aqueous Si(OH)F2-OSiH3 + H3PO4 reaction (Si–O cleavage, SiO2 cluster model), associative pathway, 4 additional explicit waters, etchant concentration 1 mol/L
functional: LC-ωPBE-D3(BJ)/SMD//B3LYP-D4
remark: this method missed its lab check
Gibbs energy of the reactant complex relative to the separated reactants (25 °C): 12.1 kJ/mol
Gibbs energy of the first transition state relative to the separated reactants (Si-O forms, 25 °C): 32.5 kJ/mol
Gibbs energy of the first intermediate relative to the separated reactants (adduct, 25 °C): 12.2 kJ/mol
Gibbs energy of the second intermediate relative to the separated reactants (adduct, 25 °C): 35.3 kJ/mol
Gibbs energy of the third transition state relative to the separated reactants (Si-O breaks, 25 °C): 50.7 kJ/mol
Gibbs energy of the product complex relative to the separated reactants (25 °C): 33.1 kJ/mol